Computed values

formula & space group & case & method & remark & result & observed \\
\hline
ditantalum pentoxide & C2 & - & r²SCANh & - & ion-clamped dielectric constant 5.12; lowest optical phonon frequency at Γ -30 1/cm; highest optical phonon frequency for q → 0 including the nonanalytic term 850 1/cm & Ta2O5 (phase not stated): electronic permittivity 4.84 (from refractive index squared) \\
SrCdO₂ & #62 & - & HSE06 with spin-orbit coupling where it matters, over all directions & - & effective mass of electrons 0.32 mₑ & - \\
LaAgCd$_{10}$ & I4$_1$/amd & - & r²SCAN & - & modulus of elasticity in shear 29 GPa; E 76 GPa & - \\
MnFe$_3$Ga & P2$_1$/m & - & r²SCAN+DMFT at 600 K with a fixed double counting & - & relative change in resistivity for a tenfold reduction in the assumed scattering rate 1 %; S²σ (paramagnetic, DMFT, T = 600 K) 0.1 μW/(cm K²); κ$_{el}$ (DMFT, PM phase, T = 600 K) 10.1 W/m-K & - \\
Ti$_3$GaC$_4$ & Pm$\bar{3}$m & (221) face & r²SCAN & - & γ$_{surf}$ 1.37 J m⁻² & - \\
LaNiSbO$_6$ & P312 & temperature: 300, grain: 20 & r²SCAN & - & c-axis κ$_{lat}$ at 300 K from first-principles Boltzmann transport (r²SCAN) 7.57 W/m-K & - \\
CdGe$_2$Se & Pmn2$_1$ & - & HSE & - & magnetic moment per atom 0.00 μ_B/atom & - \\
CaCuZn2 & Cmcm & - & r²SCAN & - & bulk modulus B$_0$ 48 GPa & - \\
Cu$_5$Zn$_3$FeS$_9$ & P31m & - & r²SCAN & - & bulk modulus B$_0$ 83 GPa & - \\
CuMg$_4$O$_5$ & C2/m & - & r²SCAN+U+rVV10 & the magnetic order is undecided & largest local moment 0.72 μ_B; magnetization 0.13 T; energy change from FM to the most stable non-FM ordering 0.0 meV per magnetic atom & - \\
hexagonal tungsten monocarbide & P$\bar{6}$m2 & - & r²SCAN & - & formation enthalpy -0.18 eV per atom & formation enthalpy -0.197 eV/atom (hexagonal) \\
Na$_3$CaFe$_2$(PO$_4$)$_3$ & C2/c & - & a learned potential, harmonic, on a structure that the potential relaxed and DFT didn't & - & minimum optical mode frequency at Γ from a machine-learning force field (MLFF, imaginary modes negative) 44 1/cm; MLIP highest zone-center phonon frequency without the non-analytical correction 1162 1/cm; lowest vibrational wavenumber among modes that double the unit cell (machine-learned force field, negative when imaginary) -7 1/cm; highest phonon frequency from a machine-learned interatomic potential 1189 1/cm & - \\
CuS & R-3m & (0001) surface & r²SCAN & - & γ$_{surf}$ 0.29 J m⁻² & - \\
Cs$_{28}$HgZn$_7$P$_{14}$ & R3 & - & HSE & - & calculated VBM–CBM gap 1.47 eV & - \\
Na5Mn2AlF12 & P-1 & - & HSE06, on the structure from r²SCAN+U, of the electrons alone, at long wavelengths & - & index of refraction (n) 1.396; birefringence 0.010 & - \\
KNbO$_2$F & P4/mmm & - & r²SCAN & - & modulus of elasticity in shear 79 GPa; E 201 GPa & - \\
LiCr(SeO$_3$)$_2$ & P3 & (11$\bar{2}$2) face & r²SCAN+U & - & γ$_{surf}$ 0.65 J m⁻² & - \\
CaTi$_2$NbIn$_2$ & P4/mmm & - & GGA-PBEsol & - & calculated density 6.18 g/cm³; energy relative to competing phases 30 meV atom⁻¹; density of states at the Fermi level 0.90 per eV per atom & - \\
B$_2$AsP & P$\bar{4}$m2 & - & r²SCAN+rVV10 & - & calculated density 4.21 g/cm³; energy relative to competing phases 21 meV atom⁻¹; atomisation energy per atom 5.09 eV per atom & - \\
CaLaRu & P4/mmm & - & r²SCAN & - & bulk modulus B$_0$ 47 GPa & - \\
AgSe & F$\bar{4}$3m & wavelength: 633, thickness: 10 & r²SCAN, from the optical spectrum & - & intraband plasma energy ħω_p 5.15 eV & - \\
RbCu$_2$PSe$_4$ & P3$_1$21 & - & r²SCAN & - & bulk modulus B$_0$ 42 GPa & - \\
Ca2H2Te & P-3m1 & (01-11) surface & r²SCAN & - & E$_{vac}$ − E$_{VBM}$ 4.65 eV & - \\
ZnFeGaO$_4$ & Imma & - & r²SCAN+U & - & largest local moment 4.02 μ_B; magnetization 0.00 T; energy change from FM to the most stable non-FM ordering -11 meV per magnetic atom & - \\